First-principles data

| crystal | space group | case | method | remark | result |
|---|---|---|---|---|---|
| Ti$_{5}$Ag$_{3}$ | P$\bar{4}$m2 | - | DFT-PBEsol | - | magnetization M 0.1 μB/atom |
| B4PAsSb2 | Pmm2 | at 6 GPa | PET-OMat-S (machine-learned potential) | - | mean phonon thermal conductivity κ$_{ph}$ at a temperature of 300 K 162.2 W/m·K; direction-averaged lattice contribution to the thermal conductivity at 300 K with every element isotopically pure 192.3 W/m·K |
| Cs$_{2}$KRbTe$_{2}$ | P$\bar{4}$m2 | - | DFT-PBEsol | doubtful | direction-averaged hole mass m$_{h}$ (harmonic mean) 1.901 mₑ |
| Na$_{5}$H$_{4}$Cl | Immm | - | SevenNet-0 (machine-learned potential) | - | K$_{0}$ 22 GPa |
| Y$_{3}$InO | Pm$\bar{3}$m | cell parameters taken from Y$_{3}$AlO | LDA (VWN) | - | density of states within about 0.2 eV of the Fermi energy 0.547 states/eV per atom |
| In2Ge2O7 | C2/m | on the lattice of Y2Ge2O7 | r²SCAN+D3(BJ) | - | lowest zone-center optical phonon frequency (negative if imaginary) 66.26 cm-1; direction-averaged optical dielectric constant 3.780; long-wavelength refractive index n$_{∞}$ averaged over polarisation directions 1.944 |
| Ta$_{3}$W$_{2}$ | R$\bar{3}$m | - | r²SCAN+SOC | - | volume per atom 17 A^3/atom |
| Ta$_{3}$TiC$_{2}$ | P$\bar{3}$m1 | - | DFT-r2SCAN | - | density 12.50 g/cm3; average nearest-neighbor distance 2.174 Å; a-axis lattice constant 6.189 Å; unit-cell parameter c 4.923 Å; mean Ti–neighbor distance (3 nearest neighbors) 2.175 Å; mean Ta–neighbor distance (3 nearest neighbors) 2.177 Å |
| Cu$_{2}$CdSnTe$_{4}$ | I$\bar{4}$2m | +1.6% strain along [001], no Poisson relaxation | MACE-MPA-0 (machine-learned potential) | - | lowest zone-center optical phonon frequency (negative if imaginary) 45.82 cm-1 |
| CsSrH2F | P4/mmm | +1% biaxial strain in the (001) plane | OFR2 | - | total energy per atom referenced to zero strain 0.307 meV atom⁻¹; average in-plane stress (tensile positive) 0.508 GPa |
| LaAuZn2Si | Imm2 | - | PET-OMat-S (machine-learned potential) | without LO-TO splitting | maximum zone-center phonon frequency (no LO-TO splitting) 305 cm-1 |
| Mg$_{3}$PI$_{3}$ | Pm | - | vdW-DF2 | - | calculated minimum vertical band gap 2.127 eV |